Simulation summary

Within HSE, a Si dangling bond (backed by three Si) with added S near the interface of SiO2 on Si0.75Ge0.25(001) strained to Si (distance from interface 2 into the Si<sub>0.75</sub>Ge<sub>0.25</sub>: 0.8 Å) (remark: one site in one model; shallow levels aren't counted; a lower structure may be missing; the passivant also bonds to other atoms; the defect moves or rebonds away from this site; a nearby site is lower) is found to have a q(E<sub>F</sub> = E<sub>VBM</sub>), Si<sub>0.75</sub>Ge<sub>0.25</sub> of 1 e and a stable charge q at the Si<sub>0.75</sub>Ge<sub>0.25</sub> conduction-band edge Fermi level position of 0.00 e.